Calculated properties

r²SCAN predicts that MgHfS3 (R-3) has a bulk modulus B of 80 GPa.

r2SCAN with the coupling to phonons predicts that Si₃B₁₁ (No. 8) (spin-orbit: if heavy) has a Sommerfeld coefficient γ (r2SCAN, SOC-corrected where applicable) of 9.68 mJ/(mol K²).